Pt solute atom at the Σ3 (112) symmetric tilt grain boundary about [1-10] in fcc Rh, Rh substitutional site, 1.4 Å off the boundary plane, 1 solute/0.71 nm² | DFT-r2SCAN (remark: this method missed its lab check) | segregation energy from a substitutional site in bulk Rh (negative if bound): -0.01 eV